Simulation summary

sapphire (aluminum(III) oxide), substitutional Tc impurity at the Al site (Tc_Al), charge -1, spin 1/2, about C3 symmetry, nucleus: Tc with 6 O at 2.07 to 2.10 Å, part of the defect and with the most spin; DD-PBE0 on HSE06 geometries (remark: transition-metal guests' couplings missed their lab check; the orbital term is left out, and may be large); ⁹⁹Tc Fermi contact coupling: -375 MHz; ⁹⁹Tc dipolar hyperfine constant b (A∥ = a + 2b): 111 MHz